DFT results

Calculations on gaseous Ru(acac)2(cod) (name: bis(acetylacetonato)(1,5-cyclooctadiene)ruthenium) with ωB97M-V//ωB97X-D3(BJ) yield a Ru 4d share of the extra electron's orbital in the relaxed anion of 75 %, a O 2p share of the extra electron's orbital in the relaxed anion of 13 %, a C 2p share of the extra electron's orbital in the relaxed anion of 6 % and a root-mean-square radius of the extra electron's orbital in the relaxed anion of 1.6 Å.